Simulation summary

[rev-vdW-DF2] the reaction CH3OH* → CH3* + OH* on Mo(321) precovered with 7.2 Cl per nm², 1.11 nm² cell: C–O distance in the transition state, breaking bond = 2.08 Å, magnitude of the TS imaginary frequency with the slab atoms held fixed = 420 cm^-1, net charge on the adsorbate at the saddle point (Bader partitioning) = -0.27 e, zero-point energy contribution to the forward activation barrier = -0.13 eV